Calculated properties

Task: estimate the PBEsol result for Ba4Zr4Al14Te [P2/m].
Answer: computed energy gap 0.0 eV

Task: estimate the GW (G0W0@r2SCAN) result for Ga2SeS [P63mc] (start: r²SCAN).
Answer: computed energy gap 2.5 eV